Computed values

* zinc-blende AlAs in F-43m, O on As's site next to O on As's site, charge +2, C2v symmetry, local vibrational mode: the 3rd highest of 10 found about its light atoms, shared by the defect's O and O: r²SCAN (remark: further local modes may be missing) angle of the mode eigenvector to a ⟨110⟩ axis at the second of the defect's two oxygen atoms 14 degrees